Simulation summary

HfZrTiNi4As3P (Pm) / hybrid DFT (HSE06) (remark: doubtful: it includes the strain energy of another functional's geometry) / enthalpy of mixing ΔH$_{mix}$ from the Pm end members HfZrTiNi$_{4}$As$_{4}$ and HfZrTiNi$_{4}$P$_{4}$: 4.130 meV per atom
As$_{2}$HfNi$_{4}$P$_{2}$TiZr (Pm, monoclinic) / BEEF-vdW (remark: doubtful: it includes the strain energy of another functional's geometry) / enthalpy of mixing ΔH$_{mix}$ from the Pm end members HfZrTiNi$_{4}$As$_{4}$ and HfZrTiNi$_{4}$P$_{4}$: -15.23 meV per atom